First-principles data

| Crystal | Symmetry | Theory | Theoretical band gap [eV] |
|---|---|---|---|
| Nb2Mn3Al | P4/mmm | DFT (r2SCAN) | 0.00 |